Compound	Space group	System	Functional	Remark	Result
stibnite-type Bi2S3	-	free-standing 2D crystal, 2 ML	PBE+D3(BJ)	-	cleavage energy 0.73 J/m²
GeSi4	R3m	neutral vacancy on the silicon sublattice (site 1 of 8), supercell size: 40 atoms, chemical potential limit: Si-rich	SCAN	doubtful: it includes the strain energy of another functional's geometry	defect formation energy 3.53 eV
CaO6SrTi2 (100) surface	I-42m	thickness t = 5.4 Å	DFT (PBEsol)	-	ionization potential 5.68 eV
O5Ta2 (010) surface	Pmmn	thickness t = 19.7 Å	DFT (r2SCAN)	doubtful: it includes the strain energy of another functional's geometry	surface energy 0.85 J/m²
Ag3Hg (111) surface	Pm-3m	thickness t = 4.7 Å	DFT (LDA)	-	mean distance to the nearest neighbour 2.844 Å; distance between the film's outermost nuclei 2.595 Å; shortest distance between two atoms 2.830 Å
SiTa (0001) surface	P63/mmc	thickness t = 4.9 Å	DFT (PBEsol)	doubtful: it includes the strain energy of another functional's geometry	surface energy 1.55 J/m²
PbSSeSn	Pmm2	neutral vacancy on the lead sublattice, 32 atoms/cell	DFT (PBEsol)	-	calculated gap between filled and empty levels 0.000 eV
Bi4S3Te3	C2/m	-	PBE+D3(BJ)	-	volume 29.7 Å³ per atom